rhombohedral Ru₂BiScO₆ in #146, substitutional Mg on the Sc site, sublattice concentration 1/4
functional: DFT (r2SCAN)
unit-cell parameter a: 5.443 Å
c-axis length: 13.70 Å
average distance from the impurity site to the 6 nearest atoms: 2.155 Å
volume change per atom: -0.794 %

orthorhombic ordered Rb₀.₅Li₀.₅Br in #71
functional: HISS
calculated E_g: 5.90 eV

L10 IrV in #123, (101) surface plane, 17.4-Å-thick slab
functional: r2SCAN+D3(BJ)-ATM
density of states N(E) averaged over approximately E_F ± 0.2 eV: 0.663 states/eV per atom

monoclinic GaZnAgS₃ in #8
functional: DFT (r2SCAN)
CBM effective mass: 0.19 mₑ

tetragonal PtPdGe in #119
functional: N12
density of states N(E) averaged over approximately E_F ± 0.4 eV: 0.337 states/eV per atom

rhombohedral Cr₂Ba₃S₆ in #167
functional: DFT (PBEsol)
remark: not the ground state
largest atomic spin magnetic moment: 2.791 μB

rhombohedral Pt₃NiCaO₈ in #166, neutral Ni on the Pt site, 26-atom supercell, referenced to the pure elements
functional: r2SCAN+rVV10
remark: doubtful: it includes the strain energy of another functional's geometry
energy of formation: -0.76 eV

orthorhombic ordered Mg₀.₅Zn₁.₅Ga in #71, substitutional Sn on the Mg site, sublattice concentration 1/6
functional: BEEF-vdW
remark: doubtful: it includes the strain energy of another functional's geometry
energy of substitution: 0.83 eV

Ir3CoSi2 in Pmc21, (110) surface, 10.4 Å film
functional: HSEsol
remark: doubtful: the run may have ended in a false, metastable or unconverged electronic or spin state
spin polarization ratio near the Fermi energy: 17.28 %

cubic PtCo₄Ti in #216
functional: PBEsol+DMFT
largest persistent d-electron local moment in the paramagnet: 0.712 μB
maximum equal-time d-shell moment: 1.609 μB

rhombohedral silver bismuth telluride in #166, neutral Te-site vacancy, 28-atom supercell, referenced to the pure elements
functional: MS-PBEl
remark: doubtful: it includes the strain energy of another functional's geometry
energy of formation: 1.52 eV

AcLaS4 in Cm
functional: vdW-DF-cx
remark: doubtful: it includes the strain energy of another functional's geometry
formation energy: -1.99 eV atom⁻¹

tetragonal NiMoTi₄ in #123, (110) surface plane, 8.7-Å-thick slab
functional: WC
density of states N(E) averaged over approximately E_F ± 0.2 eV: 1.364 states/eV per atom

monoclinic In₈Te₂Se₃S₃ in #6, substitutional Ge on the In site (site 3 of 8), sublattice concentration 1/16
functional: DFT (r2SCAN)
remark: doubtful: the moment doesn't fit the electron count, so bands are partly filled on this k-mesh
total magnetization of the cell: 0.556 μB
largest atomic spin magnetic moment: 0.082 μB

hexagonal AlRuZr in #189
functional: hybrid DFT (HSE06)
remark: doubtful: it includes the strain energy of another functional's geometry
formation energy: -0.76 eV atom⁻¹

cubic dititanium carbide
functional: r2SCAN+rVV10
density of states N(E) averaged over approximately E_F ± 0.4 eV: 0.494 states/eV per atom

tetragonal Cu₈Co in #139, (001) surface plane, 5.3-Å-thick slab
functional: HSE12s
spin polarization ratio near the Fermi energy: -1.75 %
largest atomic spin magnetic moment: 2.001 μB

cubic AlZnY₂ in #225, (110) surface plane, 10.0-Å-thick slab
functional: DFT (r2SCAN)
density of states N(E) averaged over approximately E_F ± 0.2 eV: 0.846 states/eV per atom

hexagonal ordered HfAs₀.₅P₀.₅ in #194
functional: PET-MAD-S 1.6 (machine-learned potential)
elastic stiffness c44: 127.4 GPa
Poisson's ratio (Voigt–Reuss–Hill average): 0.256
v_L (polycrystal): 4.905 km/s
aggregate shear-wave velocity V_S: 2.810 km/s
θ_D from the mean sound velocity: 350.4 K

LaY3Sc4O12 in Pm, Ti substituting for Sc (site 1 of 2), 1 in 8
functional: hybrid DFT (HSE06)
calculated widest gap in the density of states around E_F: 3.068 eV
calculated occupied-unoccupied gap: 2.529 eV
total magnetization of the cell: 1 μB
largest atomic spin magnetic moment: 0.731 μB

AlB2-type Ga₂Ba in #191, (112̄0) surface plane, 17.5-Å-thick slab
functional: DFT (PBEsol)
work function: 3.17 eV

Hf3MoRu2 in P4/mmm, (110) surface, 11.4 Å film
functional: r2SCAN+SOC
work function: 4.34 eV

tetragonal YMg₅Ca₂ in #139
functional: r2SCAN+D3(BJ)-ATM
formation energy: -0.07 eV atom⁻¹

orthorhombic SnIn₃Ag₂Zr₂ in #69
functional: hybrid DFT (HSE06)
volume per atom: 20.8 Å3/atom

La2Si2O7 in P1, Cl substituting for O (site 11 of 14), 1 in 28
functional: DFT (r2SCAN)
unit-cell parameter a: 6.848 Å
unit-cell parameter b: 7.056 Å
c-axis length: 7.167 Å
mean separation between the doped site and its nearest neighbour (NN): 2.074 Å
volume change per atom: 2.886 %

tetragonal MnRaSbF in #129, (100) surface plane, 4.5-Å-thick slab
functional: DFT (PBEsol)
remark: not the ground state
total magnetic moment per atom: 0.90 μ_B/atom

orthorhombic CdNa₂Br₄ in #65, substitutional Pb on the Na site, sublattice concentration 1/8
functional: PET-MAD-S 1.6 (machine-learned potential)
energy of substitution: 2.32 eV

tetragonal Ag₃La₅ in #123, (110) surface plane, 8.0-Å-thick slab
functional: hybrid DFT (HSE06)
density of states N(E) averaged over approximately E_F ± 0.2 eV: 0.759 states/eV per atom

tetragonal Ag₂YBa in #123, (110) surface plane, 5.3-Å-thick slab
functional: DFT (LDA)
density of states N(E) averaged over approximately E_F ± 0.2 eV: 1.029 states/eV per atom

KTcO3 in P21/m
functional: hybrid DFT (HSE06)
CBM effective mass: 1.86 mₑ

rhombohedral SnIn₂Au₂Pd₃ in #160
functional: hybrid DFT (HSE06)
density of states N(E) averaged over approximately E_F ± 0.4 eV: 0.297 states/eV per atom

Ru2CoNi2Al3 in R3m
functional: SevenNet-0 (machine-learned potential)
elastic stiffness c44: 36.90 GPa
Poisson's ratio (Voigt–Reuss–Hill average): 0.396
v_L (polycrystal): 5.796 km/s
aggregate shear-wave velocity V_S: 2.408 km/s
θ_D from the mean sound velocity: 349.3 K